Computed values

When the reaction Si-CH3 + NH3 → Si-NH2 + CH4 of one molecule with one Si-CH3 bond in hydrogenated amorphous silicon carbonitride (a-SiCN:H, 39 at.% H, Si36N22C28H54 cell) (at one 1.87 Å bond picked as typical, with the attacked Si bonded to 2 N and 2 C, and the leaving C to 3 H and 1 Si at angles of 107°, 111° and 115° to the bond) is calculated with r2SCAN+rVV10 (remark: this method missed its lab check on reaction energies; the glass is a bond-switching model), the free energy of reaction (each gas at 1 bar, with the by-product removed to the gas, 25 °C) is -0.71 eV, the free energy of reaction (each gas at 1 bar, with the by-product removed to the gas, 400 °C) is -0.68 eV and the free energy of reaction (each gas at 1 bar, with the by-product removed to the gas, 900 °C) is -0.64 eV.